DFT results

With PBE, we obtain for a Ru atom occupying a Fe lattice site in SrFe4Sb12 in Im-3 (25% Ru) a unit-cell parameter a of 9.273 angstrom, an average nearest-neighbor distance at the 6-coordinate dopant site of 2.638 angstrom and a relative variation of the volume per atom of 1.821 %.
Calculations on YScIn2N4 in Pmmm with PBEsol yield a unit-cell parameter a of 3.284 angstrom, a lattice parameter b of 4.705 angstrom and a c of 6.585 angstrom.
Calculations on a Cl atom occupying a S lattice site (site 3 of 3) in Sn2S3Se in P3m1 (1 in 12) with PBE+D3(BJ) yield a unit-cell parameter a of 3.730 angstrom, a c of 11.77 angstrom, an average nearest-neighbor distance at the 3-coordinate dopant site of 2.775 angstrom and a relative variation of the volume per atom of 1.045 %.
With PBE, we obtain for GeSi5 in P3m1 a unit-cell parameter a of 3.879 angstrom and a c of 19.24 angstrom.
With PBE, we obtain for Ni substituting for Pt in PtAg in P-6m2 (5.56% Ni) a unit-cell parameter a of 2.797 angstrom, a c of 4.822 angstrom, an average nearest-neighbor distance at the 12-coordinate dopant site of 2.820 angstrom and a relative variation of the volume per atom of -0.765 %.
Calculations on MgHfP2 in R-3m with LDA yield a unit-cell parameter a of 3.671 angstrom and a c of 18.34 angstrom.
With PBEsol, we obtain for a C atom occupying a Ge lattice site (site 4 of 4) in Ge2STe in Cm (1 in 16) a unit-cell parameter a of 7.131 angstrom, a lattice parameter b of 3.954 angstrom, a c of 13.00 angstrom, an average nearest-neighbor distance at the 6-coordinate dopant site of 2.806 angstrom and a relative variation of the volume per atom of -1.532 %.
With PBE, we obtain for an In atom occupying a Zn lattice site in Be4PdZn in F-43m (1 in 4) a unit-cell parameter a of 6.257 angstrom, an average nearest-neighbor distance at the 16-coordinate dopant site of 2.674 angstrom and a relative variation of the volume per atom of 3.468 %.
Calculations on an O atom occupying a N lattice site (next to 3 Mo and 3 Nb) in NbMo3C2N2 in P3m1 (under +1.2% of biaxial strain in the (0001) plane, 1 in 8) with PBE yield a unit-cell parameter a of 2.945 angstrom, a c of 11.42 angstrom, an average nearest-neighbor distance at the 6-coordinate dopant site of 2.274 angstrom and a relative variation of the volume per atom of 0.189 %.
With PBEsol, we obtain for a Li atom occupying a Ni lattice site in L11 NiCu in R-3m (12.5% Li) a unit-cell parameter a of 2.476 angstrom, a c of 12.20 angstrom, an average nearest-neighbor distance at the 12-coordinate dopant site of 2.486 angstrom and a relative variation of the volume per atom of 0.346 %.
With PBE, we obtain for an O atom occupying a N lattice site in Hf2N2S in P6_3/mmc (1 in 12) a unit-cell parameter a of 3.596 angstrom, a c of 12.77 angstrom, an average nearest-neighbor distance at the 4-coordinate dopant site of 2.175 angstrom and a relative variation of the volume per atom of 0.058 %.
In experiments on CaCd2As2 (P-3m1), a = 4.391, c = 7.184 Å (CaAl2Si2 type, X-ray diffraction) and the density is 5.74 g/cm³ (CaAl2Si2 type, X-ray density, X-ray diffraction). With PBE, we obtain for CaCd2As2 in P-3m1 a unit-cell parameter a of 4.452 angstrom, a c of 7.228 angstrom, a theoretical density of 5.552 g cm⁻³, an avg. NN distance rNN of 2.807 angstrom and a minimum nearest-neighbour distance of 2.739 angstrom.